Computed values

HSE06 on r2SCAN geometries gives a Ga atom (bonded to 4 O; to 5 O without the defect; 2.30 Å from the defect) at an O vacancy (charge 0; the missing O was bonded to 2 Ga and 1 Zn; nearest metals Ga at 2.3 Å, Zn at 2.7 Å, Ga at 3.1 Å, Ga at 3.2 Å and Zn at 3.5 Å) in InGaZnO₄ with an amorphous structure (remark: such values missed their lab check; a learned potential made the glass; includes a lasting rearrangement of the glass) a ⁷¹Ga QCC (C_Q) of 54.6 MHz.